Computed values

1. MgNb2N2 (R-3m), ISPIN = 1: vdW-DF-cx shear modulus 133 GPa, Young's modulus 331 GPa